Simulation summary

At the B3LYP-D4/C-PCM level, the second intermediate (Int2) for HF$_2$⁻ attack on MoO$_2$(OH)-OMoO$_2$OH (a cluster representing MoO$_3$) leading to Mo–O bond rupture in water (2 further explicit waters, etchant at 1 mol/L, a path on which the metal first binds the new group; at this point: with the bond whole and a new group other than water on the metal) shows a Mo-O distance (bond to the leaving group) of 1.887 Å.
According to B3LYP-D4/C-PCM, TS1 (aqueous Mo–O cleavage by HF$_2$⁻, MoO$_2$(OH)-OMoO$_2$OH cluster model of MoO$_3$) (1 further explicit water, etchant at 1 mol/L, a path on which the metal first binds the new group; at this point: Mo-F forms and H transfer) has a Mo-O distance (bond to the leaving group) of 1.886 Å, a magnitude of the imaginary frequency of 50 cm-1, a Mo-F distance (forming bond) of 2.403 Å and an angle between the forming bond and the bond to the leaving group of 78 degrees.